DFT results

formula; space group; system; method; result
Ga3Al4As7; R3m, #160; strained +1.5% in shear between [1-100] and [0001]; DFT-PBE; "mean NN distance 2.480 Å; minimum distance from Al to its nearest neighbors 2.477 Å; distance from aluminum to the furthest atom in its first coordination sphere 2.487 Å"
alpha-cristobalite SiO2; -; (001) plane strained biaxially by +3.6%; revPBE+D3(BJ); "E(ε) − E(0) 7.475 meV/atom; mean in-plane stress σ_∥ (positive = tensile) 2.374 GPa"
Bi4PbSrO8; Amm2, #38; -; DFT-PBE; volume 17.2 Å^3/atom
TiZrHf2S8; P2/m, #10; uniaxial [010] strain of +1.5%; DFT (LDA); theoretical band-gap energy 0.26 eV